Computed values

formula  case  method  remark  result
gaseous In(NMe3)  name: (trimethylamine)indium  PBE0-D3(BJ)//ωB97X-D3(BJ)  not checked against measurements  EA (adiabatic, anion made up of loosely associated fragments) 0.13 eV; anion vertical detachment energy (anion consists of loosely bound fragments) 0.45 eV
gaseous HfH  name: hafnium monohydride  CCSD(T)//ωB97X-D3(BJ)  -  adiabatic electron affinity Eea 0.31 eV